First-principles data

formula & system & theory & remark & result \\
\hline
Si(001)-(2×1):H surface, apart from the reacting sites & reaction SiHCl3(g) → SiCl3* + H* (dissociative adsorption; SiCl3 goes to the Si atom and H to the Ge atom) at the two atoms of one dimer (bare Si and bare Ge), 2.36 nm² cell & transition-state theory on r2SCAN+rVV10 & this method missed its lab check on barriers & base-10 logarithm of the rate constant (s⁻¹) at 800 °C, with the adsorbed state as the initial state 9.1; base-10 logarithm of the rate constant (s⁻¹) at 1000 °C, with the adsorbed state as the initial state 9.5 \\
H/Si(110) surface, H-covered everywhere but the reaction site & reaction GeH3C4H9(g) → GeH2C4H9* + H* (dissociative adsorption) at two bonded surface atoms (bare Si and bare Si), 1.25 nm² cell & transition-state theory on HSE06-D3(BJ)//r2SCAN+rVV10 with a CCSD(T) cluster correction & r2SCAN+rVV10 missed its lab check on barriers & base-10 logarithm of the rate constant (s⁻¹) at 400 °C, with the adsorbed state as the initial state 8.1; base-10 logarithm of the rate constant (s⁻¹) at 600 °C, with the adsorbed state as the initial state 9.2; base-10 logarithm of the rate constant (s⁻¹) at 800 °C, with the adsorbed state as the initial state 9.9; base-10 logarithm of the rate constant (s⁻¹) at 1000 °C, with the adsorbed state as the initial state 10.4 \\